| crystal | space group | method | cell volume per atom [Å^3/atom] |
|---|---|---|---|
| monoclinic LaTeO4F | C2/m, #12 | r2SCAN+D3(BJ)-ATM | 18 |